First-principles data

Al₂S₄Zn (I-4), window: 120 400 | DFT-PBEsol | position of the strongest Raman peak between 120 and 400 cm⁻¹: 224 cm-1 | absolute Raman efficiency of the dominant line in the 120–400 cm⁻¹ window: 1090.5 10⁻⁹ per cm and steradian | Raman efficiency summed over all non-longitudinal modes between 120 and 400 cm⁻¹: 1345.2 10⁻⁹ per cm and steradian | fraction of the full spectrum's integrated Raman intensity due to the strongest line from 120 to 400 cm⁻¹: 72 % | maximum zone-center phonon frequency without the nonanalytic correction: 446 cm-1
Hg₄[B₃O₅(OH)]₂·H₂O (P1), window: 120 400 | DFT-r2SCAN | position of the strongest Raman peak between 120 and 400 cm⁻¹: 132 cm-1 | absolute Raman efficiency of the dominant line in the 120–400 cm⁻¹ window: 78.8 10⁻⁹ per cm and steradian | Raman efficiency summed over all non-longitudinal modes between 120 and 400 cm⁻¹: 354.1 10⁻⁹ per cm and steradian | fraction of the full spectrum's integrated Raman intensity due to the strongest line from 120 to 400 cm⁻¹: 7 % | maximum zone-center phonon frequency without the nonanalytic correction: 3597 cm-1
Cl₄Cs₂Zn (Pnma), window: 120 400 | DFT-r2SCAN | position of the strongest Raman peak between 120 and 400 cm⁻¹: 298 cm-1 | absolute Raman efficiency of the dominant line in the 120–400 cm⁻¹ window: 24.4 10⁻⁹ per cm and steradian | Raman efficiency summed over all non-longitudinal modes between 120 and 400 cm⁻¹: 83.3 10⁻⁹ per cm and steradian | fraction of the full spectrum's integrated Raman intensity due to the strongest line from 120 to 400 cm⁻¹: 16 % | maximum zone-center phonon frequency without the nonanalytic correction: 303 cm-1
GaAsO4 (I-4), window: 120 400 | DFT-PBEsol | position of the strongest Raman peak between 120 and 400 cm⁻¹: 388 cm-1 | absolute Raman efficiency of the dominant line in the 120–400 cm⁻¹ window: 282.2 10⁻⁹ per cm and steradian | Raman efficiency summed over all non-longitudinal modes between 120 and 400 cm⁻¹: 333.2 10⁻⁹ per cm and steradian | fraction of the full spectrum's integrated Raman intensity due to the strongest line from 120 to 400 cm⁻¹: 63 % | maximum zone-center phonon frequency without the nonanalytic correction: 882 cm-1
K₃MoO₇P (C2/m) | DFT-r2SCAN (remark: with a line 97% as strong at 270 cm⁻¹) | position of the strongest Raman peak between 120 and 400 cm⁻¹: 362 cm-1
dolomite-type B₂BaO₆Ti (R-3), window: 120 400 | DFT-PBEsol | position of the strongest Raman peak between 120 and 400 cm⁻¹: 370 cm-1 | absolute Raman efficiency of the dominant line in the 120–400 cm⁻¹ window: 272.1 10⁻⁹ per cm and steradian | Raman efficiency summed over all non-longitudinal modes between 120 and 400 cm⁻¹: 537.6 10⁻⁹ per cm and steradian | fraction of the full spectrum's integrated Raman intensity due to the strongest line from 120 to 400 cm⁻¹: 27 % | maximum zone-center phonon frequency without the nonanalytic correction: 1220 cm-1
ClCsF (I4/mmm), window: 120 400 | rev-vdW-DF2 | position of the strongest Raman peak between 120 and 400 cm⁻¹: 391 cm-1 | maximum zone-center phonon frequency without the nonanalytic correction: 391 cm-1
Na₄O₁₂Ti₄Zr (P-3) | DFT-r2SCAN (remark: with a line 100% as strong at 356 cm⁻¹) | position of the strongest Raman peak between 120 and 400 cm⁻¹: 300 cm-1
LuTi2O5Cl (Cm), window: 120 400 | DFT-r2SCAN | position of the strongest Raman peak between 120 and 400 cm⁻¹: 147 cm-1 | absolute Raman efficiency of the dominant line in the 120–400 cm⁻¹ window: 1147.1 10⁻⁹ per cm and steradian | Raman efficiency summed over all non-longitudinal modes between 120 and 400 cm⁻¹: 2308.9 10⁻⁹ per cm and steradian | integrated intensity of the strongest Raman peak between 120 and 400 cm⁻¹ relative to the total above 50 cm⁻¹ (LO modes excluded): 35 % | maximum zone-center phonon frequency without the nonanalytic correction: 736 cm-1
O₄SnTi (P2/c), window: 120 400 | DFT-r2SCAN | position of the strongest Raman peak between 120 and 400 cm⁻¹: 321 cm-1 | absolute Raman efficiency of the dominant line in the 120–400 cm⁻¹ window: 226.0 10⁻⁹ per cm and steradian | Raman efficiency summed over all non-longitudinal modes between 120 and 400 cm⁻¹: 588.1 10⁻⁹ per cm and steradian | integrated intensity of the strongest Raman peak between 120 and 400 cm⁻¹ relative to the total above 50 cm⁻¹ (LO modes excluded): 19 % | maximum zone-center phonon frequency without the nonanalytic correction: 772 cm-1
Cl₃KSn (R3c) | r2SCAN+rVV10 (remark: with a line 95% as strong at 138 cm⁻¹) | position of the strongest Raman peak between 120 and 400 cm⁻¹: 125 cm-1
Cl₅KPb₂ (P2₁/c), window: 120 400 | r2SCAN+rVV10 | position of the strongest Raman peak between 120 and 400 cm⁻¹: 201 cm-1 | absolute Raman efficiency of the dominant line in the 120–400 cm⁻¹ window: 84.9 10⁻⁹ per cm and steradian | Raman efficiency summed over all non-longitudinal modes between 120 and 400 cm⁻¹: 482.8 10⁻⁹ per cm and steradian | fraction of the full spectrum's integrated Raman intensity due to the strongest line from 120 to 400 cm⁻¹: 11 % | maximum zone-center phonon frequency without the nonanalytic correction: 221 cm-1
GaNaS₂ (I-42d), window: 120 400 | DFT-PBEsol | position of the strongest Raman peak between 120 and 400 cm⁻¹: 263 cm-1 | absolute Raman efficiency of the dominant line in the 120–400 cm⁻¹ window: 353.7 10⁻⁹ per cm and steradian | Raman efficiency summed over all non-longitudinal modes between 120 and 400 cm⁻¹: 541.8 10⁻⁹ per cm and steradian | fraction of the full spectrum's integrated Raman intensity due to the strongest line from 120 to 400 cm⁻¹: 62 % | maximum zone-center phonon frequency without the nonanalytic correction: 371 cm-1
BCsS₂ (R-3c), window: 120 400 | DFT-r2SCAN | position of the strongest Raman peak between 120 and 400 cm⁻¹: 311 cm-1 | absolute Raman efficiency of the dominant line in the 120–400 cm⁻¹ window: 77.5 10⁻⁹ per cm and steradian | Raman efficiency summed over all non-longitudinal modes between 120 and 400 cm⁻¹: 146.9 10⁻⁹ per cm and steradian | fraction of the full spectrum's integrated Raman intensity due to the strongest line from 120 to 400 cm⁻¹: 10 % | maximum zone-center phonon frequency without the nonanalytic correction: 938 cm-1
O₃PSn (P2₁/c), window: 120 400 | DFT-r2SCAN (remark: with a line 86% as strong at 311 cm⁻¹) | position of the strongest Raman peak between 120 and 400 cm⁻¹: 279 cm-1